Computed values

r2SCAN gives Ra$_{2}$SrAl$_{2}$As$_{4}$ (space group C2/m) a mean atomic volume of 29.6 Å³/atom.
HSE06 gives CoSn$_{2}$Si$_{2}$ (space group C2/m) (remark: doubtful: it includes the strain energy of another functional's geometry) a formation enthalpy of 0.24 eV/atom.